{"formula": "amorphous HfO2 with 6.7 OH/nm²", "case": "reaction MoOCl4 → MoOCl3* + Cl*, 1.19 nm² of surface per supercell", "xc": "HSE06-D3(BJ)//r2SCAN+rVV10", "remark": "r2SCAN+rVV10 missed its lab check on barriers; a lower path may exist; a proton moves first, over the path's highest saddle; one patch of a glass that a learned potential made", "transition-state energy of a proton's move on adsorption (relative to the separated reactants) [eV]": -0.50}